Pb3Mg2S5 (I4/mmm) by MACE-MPA-0 (machine-learned potential) -> lowest optical phonon at the zone centre (negative if imaginary) -140.1 cm⁻¹
TlYbBr3 (Pm-3m) by MACE-MPA-0 (machine-learned potential) -> lowest optical phonon at the zone centre (negative if imaginary) -41.26 cm⁻¹
Cs2TeCl4I2 (I4/m) by vdW-DF3-opt1 -> lowest optical phonon at the zone centre (negative if imaginary) 19.74 cm⁻¹
ordered Mg0.6Hg0.4S (I-4m2) by PBEsol -> lowest optical phonon at the zone centre (negative if imaginary) 22.50 cm⁻¹